DFT results

With MACE-MPA-0 (machine-learned potential), we obtain for Li2MnCoAs2 (space group P-4m2) a volume of 15.0 Å³/atom.

Calculations on Mg4CePtAg2 (space group R-3m) (-0.5% uniaxial strain along [11-20]) with DFT-PBEsol (remark: doubtful) yield a density of states within about 0.2 eV of the Fermi level of 1.568 states/eV per atom.